Simulation summary

Q: What does r2SCAN give for an O atom (bonded to 1 In, 2 Ga and 1 Zn; 3.51 Å from the defect) at interstitial H (charge -1; as H on metal; nearest metals In at 1.8 Å, Zn at 2.0 Å, Zn at 2.5 Å, Ga at 3.2 Å and Zn at 3.2 Å) in amorphous phase of InGaZnO₄ (270 K/ps quench) (remark: not checked against measurements; a learned potential made the glass; usually not the lowest form at this charge; includes a lasting rearrangement of the glass; without the cell's charged background, about 0.2 eV higher per unit of positive charge; with the core hole its sign may differ)?
A: The O 1s binding energy shift without final-state effects, relative to the O average in the defect-free film is -0.58 eV and the change in the atom's initial-state O 1s binding energy on introducing the defect is -0.72 eV.

Q: What does r2SCAN give for cleavage through a sheet of Mn on Cu sites in the (111) plane of Cu (Fm-3m) (4.52 Mn per nm² or 1 per 4 primitive cells of the plane, neutral cell, cut between atomic planes 2.06 Å apart)?
A: The max. atomic magnetic moment (rigid opening displacement δ = 2.2 Å) is 3.95 Bohr magnetons and the largest magnetic moment on any atom after complete rigid separation is 3.95 Bohr magnetons.

Q: What does r2SCAN ΔSCF on HSE06 geometries give for an Al atom (bonded to 5 O at 1.79 to 2.15 Å; 2.0 Å into the amorphous Al2O3 from the interface at the Si face (0001) of 4H-SiC) in a stack of 4H-SiC(0001) with an overlayer of Al₂O₃ (remark: atoms' shifts narrowly missed their lab check; one small model of the interface; the frozen core made Al's shifts 12% off in test molecules)?
A: The Al 2p binding energy shift relative to the average inside the amorphous Al₂O₃ is -0.63 eV.

Task: estimate the r2SCAN+rVV10 result for the band of the antisymmetric C-H stretch of CH3 bonded to three Ru (one mode per cell) at the reacting site before the step Me* + H* → CH4 (earlier: CH4 dissociates at a bond to H) on pristine Ru(0001) (1.0 nm² surface cell).
Answer: avg. bond length (stretching bonds) 1.120 angstrom and Cartesian harmonic force constant k coupling the two atoms along their bond 23.9 eV/Å²

Task: estimate the rev-vdW-DF2 result for W(C₅H₅)(CO)₃H(cr) (crystal of discrete molecules packed in P21/c, 4 f.u. in the primitive cell).
Answer: ρ 2.635 g/cm3, length of the crystallographic unique axis 10.940 angstrom and lowest Γ-point optical phonon wavenumber 22 1/cm

Task: estimate the transition-state theory on HSE06-D3(BJ)//r2SCAN+rVV10 result for the reaction [CHO2]* + Hf(NMe2)4 → NMe2* + [CHO2]Hf(NMe2)3 (Hf(NMe2)4 = tetrakis(dimethylamido)hafnium) at a full inhibitor layer of HCOOH (bound by HCOOH + OH* → CHO2* + H2O; 4.1 per nm²) on amorphous SiO₂ with 4.1 OH/nm² (cell footprint 1.45 nm², gas pressure set to 10 Pa) (remark: not checked against measurements; an unconfirmed saddle; one patch of a glass that a learned potential made; the slab has a lower form; with estimated vibrations).
Answer: log10 of the net turnover frequency in s⁻¹ at 150 °C, neglecting competing reactions -12.5, log10 of the net turnover frequency in s⁻¹ at 250 °C, neglecting competing reactions -11.2 and log10 of the net turnover frequency in s⁻¹ at 350 °C, neglecting competing reactions -10.2

Task: estimate the DLPNO-CCSD(T)/CBS//B3LYP-D4 plus ωB97M-V/SMD solvation with no outer waters result for the aqueous equilibrium [Zn(H2O)6]²⁺ + H3SiO4⁻ ⇌ [Zn(H3SiO4)(H2O)5]⁺ + H2O (ligand, in any protonation state: silicate) (remark: the same calculation in ωB97M-V/SMD missed its lab check; the method's mean absolute error on like measurements is 9.5 log units).
Answer: log₁₀ K_bind (25 °C) 9.6

Q: What does DD-PBE0 on HSE06 geometries give for the C_O-V_O associate in baddeleyite (ZrO₂) (charge +1, spin 1/2, on the O site with 4 Zr at a mean 2.21 Å and the O site with 3 Zr at a mean 2.09 Å, about C1 symmetry, nucleus: Zr with 6 O at 2.07 to 2.24 Å and 1 C at 2.38 Å, 2.38 Å from the atom with the most spin) (remark: this charge is never the stable one; the isotropic part is numerically unsure by about 3 MHz; the isotropic part lacks core polarization)?
A: The isotropic ⁹¹Zr HFCC is -51.9 MHz.

Task: estimate the optB88-vdW//r2SCAN+rVV10 result for SiCl4 adsorbed on amorphous Al₂O₃ with 7.2 OH/nm² (surface cell area 1.11 nm²) (remark: not checked against measurements; includes a surface proton's move; one patch of a glass that a learned potential made; the slab has a lower form).
Answer: ΔE_ads for the molecularly adsorbed state (negative = stable) -0.87 eV

Task: estimate the ωB97X-D3(BJ) result for the reactant complex of the gas-phase reaction Hf(N(CH3)2)4 + cyclo[NHSiH2NHSiH2] → Hf(cyclo[NSiH2NHSiH2])(N(CH3)2)3 + HN(CH3)2 (singlet; second reactant: a molecular model of a silazane ring of two Si; surface modeled: silicon nitride).
Answer: net charge of the first reactant fragment from Hirshfeld population analysis 0.06 e

Task: estimate the r2SCAN result for the Σ27 (115)[1-10] symmetric tilt grain boundary in CsCl-type RhAl (remark: not checked against measurements).
Answer: work of separation per unit area 3.57 J m-2

Task: estimate the a mean-field microkinetic model on r2SCAN+rVV10//rev-vdW-DF2 (worse than guessing on published processes) result for Rh thermal ALD on the Rh(111) surface with Rh(acac)3 as the precursor and NH₃ as the co-reactant (doses: 10 Pa for 2 s then 100 Pa for 10 s, with 5 s purges, acac: acetylacetonate) (remark: this model missed its lab check; the model has no sink for the precursor's carbon, so any that stays limits growth; the slab's lower magnetic state isn't used; self-limited growth, with solid C favoured).
Answer: net Rh GPC at 300 °C 0.23 atoms/nm²

Task: estimate the r2SCAN result for an O atom (bonded to 2 Ga and 1 Zn; 3.64 Å from the defect) at interstitial H (charge +1; as a hydroxyl; nearest metals Ga at 2.4 Å, Ga at 2.4 Å, Zn at 2.4 Å, Ga at 2.7 Å and Zn at 2.8 Å) in amorphous indium gallium zinc oxide with an atomic ratio of In:Ga:Zn = 1:2:1 (remark: such values missed their lab check; a learned potential made the glass).
Answer: ¹⁷O QCC (C_Q) 6.03 MHz and EFG tensor asymmetry 0.45

Q: What does HSE06 give for Hᵢ in ferroelectric orthorhombic HfO₂ (charge 0, spin 1/2, about C1 symmetry, nucleus: Hf with 7 O at 2.03 to 2.27 Å, 4.66 Å from the atom with the most spin) (remark: this charge is never the stable one; the electron may be partly the host's own)?
A: The spin-up minus spin-down electron count in the atom's Voronoi cell is 0.006 electrons, the s contribution to the site's PAW-sphere spin magnetisation is 0.001 electrons and the integrated d spin density inside the atomic PAW sphere is 0.006 electrons.

Task: estimate the RPBE//rev-vdW-DF2 result for SiH₂Cl* → SiHCl* + H* on Mo(110) (remark: not checked against measurements).
Answer: reaction energy at infinite separation of the adsorbed species -0.41 eV

Q: What does HSE06 ΔSCF on r2SCAN+rVV10 geometries give for a surface N atom (bonded to 2 Si, and to Ga of the adsorbate; 0.4 Å below the adsorbate-free surface's top heavy atom; one of 3 alike) beside reacted GaMe3 (split into Ga (on N) and 3 × CH3 (on Si)) on clean β-Si₃N₄(0001) surface (adsorbed at an areal density of 0.67/nm²) (remark: its lab check passed, but had no case like this; the surface is metastable, as it has a lower form; other products may be lower)?
A: The N 1s core ionization energy (relative to the vacuum level of the surface with no adsorbate, calibrated using one experimental peak) is 402.66 eV and the XPS chemical shift of N 1s from the substrate component is 0.00 eV.

Task: estimate the r2SCAN+rVV10 result for columnar-ordered B-substituted wurtzite AlN (B on 16.7% of cation sites, filled columns parallel to the c axis) (supercell of Al₄₀B₈N₄₈, σ_ij = 0 for all components).
Answer: longitudinal wave velocity along the c axis at constant electric displacement 11.11 km s⁻¹

Q: What does PBE0-D3(BJ) give for the gas-phase reaction MoO2Cl2 → MoO2Cl + Cl?
A: The reaction enthalpy at 298 K is 411.9 kJ mol⁻¹ and the entropy change of the reaction at 298 K and 1 bar is 148 J/(mol K).

Q: What does PBEsol + Boltzmann transport with a constant mean free path give for YNi₂P₂ (I4/mmm) (crystal structure from r2SCAN) (remark: the same calculation in r2SCAN missed its lab check)?
A: The apparent carrier concentration from the magnitude of the mean Hall coefficient at 295 K is 2.16 ×10²² cm⁻³ and the Hall mobility at 295 K normalized to a 1 nm mean free path is 1.91 cm2/V·s.

Task: estimate the rev-vdW-DF2 result for adsorbed NH on the Al/Ni-terminated (110) surface of NiAl (supercell area of 0.94 nm²) (remark: not checked against measurements; lies above a mixture of thinner and denser layers in rev-vdW-DF2).
Answer: E_form per adsorbate (mean, 4.3 nm⁻², reference states NH₃(g), H₂(g)) -0.40 eV

Q: What does PW6B95-D3(BJ)//ωB97X-D3(BJ) give for the bimolecular gas-phase insertion step SiCl₂ + GeH₄ → GeH₃SiHCl₂ (remark: the same calculation in ωB97M-V missed its lab check on activation energies)?
A: The activation enthalpy at 298 K relative to the separated reactants on the singlet surface is 74.7 kJ mol⁻¹.

Q: What does DD-PBE0 on HSE06 geometries give for the P_Si-V_Si associate in zincblende Si₀.₅Ge₀.₅ (an ordered alloy, charge 0, spin 1/2, about C1 symmetry, nucleus: Si with 4 Ge at 2.40 to 2.41 Å, 2.4 Å from the atom with the most spin) (remark: the ground state is unsure; the isotropic part lacks core polarization)?
A: The isotropic hyperfine constant a(²⁹Si) is -9.48 MHz and the axial spin-dipolar term b of the ²⁹Si A-tensor (A∥ = a_iso + 2b) is -4.35 MHz.

Task: estimate the optB88-vdW//r2SCAN+rVV10 result for the reaction Ru(tmm)(CO)3 → Ru(tmm)(CO)2* + CO (Ru(tmm)(CO)3 = tricarbonyl(trimethylenemethane)ruthenium) at a full inhibitor layer of aniline (bound by aniline + OH* → C6H6N* + H2O; 3.8 per nm²) on disordered RuO2 layer on Ru(0001), with 3.8 OH per nm² (a model of ruthenium's native oxide) (1.57 nm² cell) (remark: not checked against measurements; from a constrained structure, not a true saddle; its electronic state is in doubt; one patch of a glass that a learned potential made).
Answer: TS energy relative to separated reactants 3.40 eV, activation energy E_a referenced to the adsorbed state 4.06 eV and ΔE‡ shift of the TS level by the inhibitor (inhibited − uninhibited, best site on each) 3.11 eV

Q: What does ωB97M-V//ωB97X-D3(BJ) give for the gas-phase dissociation Zr(SiCl3)Cl3⁺ (rearranged) → ZrCl3⁺ + SiCl3 (remark: not checked against measurements)?
A: The fragmentation energy at 0 K is 1.53 eV.

Q: What does r2SCAN give for a Ga atom (bonded to 4 O; 3.74 Å from the defect) at an O vacancy holding one H (charge -1; as H on metal; the missing O was bonded to 2 Ga and 2 Zn; nearest metals Ga at 1.1 Å, Ga at 1.7 Å, Zn at 2.5 Å, Ga at 3.2 Å and Zn at 3.4 Å) in a-GaZnO (Ga:Zn = 2:1) (remark: such values missed their lab check; a learned potential made the glass; metals trap two of the electrons, and in HSE06 such forms are almost never as stable as charge +1; includes a lasting rearrangement of the glass)?
A: The NQCC C_Q for Ga-71 is -18.6 MHz and the EFG tensor asymmetry is 0.65.

Task: estimate the r2SCAN+rVV10 result for a short-circuited Ni(111)/wurtzite AlN(0001)/Ni(111) capacitor (8 cation layers thick, fcc Ni strained to match the film, abrupt interfaces, single domain) (remark: not checked against measurements).
Answer: out-of-plane electric field in the film (negative when opposite to the polarization) 1.3 MV/cm

Task: estimate the LC-ωPBE-D3(BJ)/SMD//B3LYP-D4 with no outer waters and a literature proton hydration energy result for the solution-phase equilibrium [Sn(OH)(H₂O)₃]⁺ ⇄ [Sn(OH)₂(H₂O)] + H⁺ + H₂O (solvent: water) (remark: the same calculation in ωB97M-V/SMD missed its lab check; the method's mean absolute error on like measurements is 4.1 log units).
Answer: pK_a at 25 °C 3.2

Q: What does PBE0-D3(BJ)//ωB97X-D3(BJ) give for the gas-phase electron–CCl₂BrI collision process yielding the CCl₂Br⁺ fragment ion, a neutral I atom and 2 free electrons?
A: The thermodynamic threshold (T = 0 K) is 9.51 eV.

Task: estimate the PBEsol result for the band of the wag of SiH2 bonded to Ge and Si (one mode per cell) at the reacting site after the step Si2H6(g) → Si2H5* + H* (at two bonded surface atoms (bare Ge and bare Ge)) on otherwise hydrogen-terminated Si(110) surface (1.3 nm² surface cell) (remark: not checked against measurements; the product may have lower forms).
Answer: absolute IR intensity A per cell (E-field perpendicular to the surface) 60 km/mol

Task: estimate the r2SCAN result for an O atom (neighbours Ga at 1.91 Å (which has 4 O), Zn at 2.01 Å (4 O), In at 2.26 Å (5 O), In at 2.28 Å (5 O); 2.14 Å from the defect) at an O vacancy (charge +2; the missing O was bonded to 1 In, 1 Ga and 2 Zn; nearest metals Zn at 2.0 Å, Ga at 2.1 Å, In at 2.3 Å, Zn at 2.8 Å and Zn at 3.0 Å) in amorphous indium gallium zinc oxide with an atomic ratio of In:Ga:Zn = 5:1:6 (remark: such values missed their lab check; a learned potential made the glass).
Answer: ¹⁷O QCC (C_Q) -2.03 MHz and EFG tensor asymmetry 0.26

Task: estimate the r2SCAN result for shear displacement of 1/6[112̄] across the (111) slip plane in ZnSe (F4̄3m) (glide set, free-hole concentration of 2×10²⁰ cm⁻³).
Answer: magnitude of the slip vector 2.313 angstrom

Q: What does HSE06 on r2SCAN geometries give for an In atom (neighbours O at 2.10, 2.14, 2.16, 2.20, 2.38 and 2.47 Å; nearest metal In at 3.17 Å; 4.55 Å from the defect) at an O vacancy (charge +1; the missing O was bonded to 1 In and 2 Ga; nearest metals Ga at 1.7 Å, In at 2.1 Å, Ga at 2.4 Å, Ga at 2.7 Å and Ga at 3.5 Å) in a-InGaO (In:Ga = 3:1) (remark: a learned potential made the glass; this form is never the stable one in HSE06)?
A: The atomic s spin population ρ_s in the PAW sphere is 0.002 electrons, the p-orbital spin population in the atom's PAW sphere is 0.001 electrons and the on-site d spin population (PAW sphere) is 0.001 electrons.